Simulation summary

With SevenNet-l3i5 (machine-learned potential), we obtain for Mg3CdSn2O8 in Pm a Voigt–Reuss–Hill shear modulus of 60.59 GPa, a Young's modulus E in the Hill approximation of 154.9 GPa, a highest Γ-point phonon frequency of the simulation cell of 638.3 cm^-1, a mixing energy relative to Cd2SnO4 and Mg2SnO4 in the Pbam structure of 18.96 meV per atom, a Poisson's ratio (Voigt–Reuss–Hill average) of 0.279 and a longitudinal wave speed cL in a polycrystal of 6.037 km s⁻¹. Calculations on ScIn2AlGaN5 in No. 8 with HSE yield a Voigt–Reuss–Hill shear modulus of 70.56 GPa, a Young's modulus E in the Hill approximation of 185.3 GPa, a mixing energy relative to ScIn2Ga2N5 and ScIn2Al2N5 in the Cm structure of 0.443 meV per atom, a Poisson's ratio (Voigt–Reuss–Hill average) of 0.313, a longitudinal wave speed cL in a polycrystal of 6.846 km s⁻¹ and a vt (polycrystal) of 3.572 km s⁻¹. With GGA-PBEsol, we obtain for BaCoTe2O8 in No. 12 a Voigt–Reuss–Hill shear modulus of 18.48 GPa, a Young's modulus E in the Hill approximation of 48.08 GPa, a largest local spin magnetic moment μ_spin of 2.446 Bohr magnetons, a Poisson's ratio (Voigt–Reuss–Hill average) of 0.300, a longitudinal wave speed cL in a polycrystal of 3.591 km s⁻¹ and a vt (polycrystal) of 1.918 km s⁻¹. Calculations on Ag2Cu3Al5 in No. 8 with PET-OMat-S (machine-learned potential) yield a Voigt–Reuss–Hill shear modulus of 41.60 GPa, a Young's modulus E in the Hill approximation of 109.0 GPa and a Poisson's ratio (Voigt–Reuss–Hill average) of 0.310.